Calculated properties

[rev-vdW-DF2//r2SCAN+rVV10] otherwise bare Si(001)-(2×1) strained −1.5% in plane, reaction BH2* → BH* + H* (decomposition of an adsorbed fragment; the group's H moves to a surface Si atom that is three or more bonds from its site, and its B atom bonds to a surface Si atom that is two bonds from its site) at the two atoms of one dimer (Si-BH2 and Si-H), 2.29 nm² cell (remark: not checked against measurements; the initial surface has a lower form; the surface rearranged as it relaxed): reaction energy into the product at the optimal site identified = -0.98 eV
[optB88-vdW//r2SCAN+rVV10] bare Co(0001), reaction Ru(dmbd)(CO)3 → C9H9O3Ru* + H* (by C-H scission; Ru(dmbd)(CO)3 = tricarbonyl(2,3-dimethylbutadiene)ruthenium), 0.84 nm² cell (remark: not checked against measurements): adsorbed-product state energy with respect to the isolated reactants = -2.35 eV
[r2SCAN+rVV10] clean (110) surface of molybdenum, reaction Hf(NEtMe)4 → Hf(NEtMe)3* + NEtMe* (Hf(NEtMe)4 = tetrakis(ethylmethylamido)hafnium), 1.12 nm² cell (remark: not checked against measurements): reaction energy with the products still adsorbed and the surface annealed, referenced to the separated reactants = -3.55 eV
[rev-vdW-DF2] reaction of adsorbed NH with adsorbed O to give adsorbed OH and adsorbed N on the (100) surface of CoSi terminated by both Co and Si (remark: not checked against measurements): energy of reaction with all species adsorbed separately = 0.49 eV
[rev-vdW-DF2//r2SCAN+rVV10] α-cristobalite SiO2(101) with 4.9 single silanols per nm², reaction O-Zr(NMe2)3* + H2O → O-Zr(NMe2)2(OH)* + HNMe2 (co-reactant's ligand exchange; following O-H* + Zr(NMe2)4 → O-Zr(NMe2)3* + HNMe2; the grafted Zr is bonded to one O and one OH of the surface), 1.63 nm² cell (remark: not checked against measurements; other bonds change too; the starting surface has a lower form): energy of the separated products relative to the separated reactants = -1.33 eV, ΔE_rxn from the separated reactants to the adsorbed products, prior to desorption = -1.37 eV
[optB88-vdW//rev-vdW-DF2] reaction Si(CH3)(OC(CH3)(CHC(CH3)(O)))* → acac* + SiCH3* on Cu(111), acac: acetylacetonate (remark: not checked against measurements): energy of reaction with all species adsorbed separately = 0.61 eV
[rev-vdW-DF2] SiBrCl₂* → SiCl₂* + Br* on the Si-terminated TaSi₂(10-12) surface (remark: not checked against measurements): energy of reaction with all species adsorbed separately = -0.28 eV
[rev-vdW-DF2] c-C5H5(a) + O(a) → c-[CCHCHCHCH](a) + OH(a) on Ru(10-11) (remark: not checked against measurements): energy of reaction with all species adsorbed separately = 0.60 eV